Calculated properties

Task: estimate the HSE06 result for Rb3Ga2As2 in Immm.
Answer: HSE06 bulk modulus 23 GPa, HSE06 shear modulus G 12 GPa and modulus of elasticity (HSE06) 30 GPa

Task: estimate the HSE06 result for Bi2(SO4)3 in C2/c.
Answer: HSE06 bulk modulus 17 GPa, HSE06 shear modulus G 20 GPa and modulus of elasticity (HSE06) 44 GPa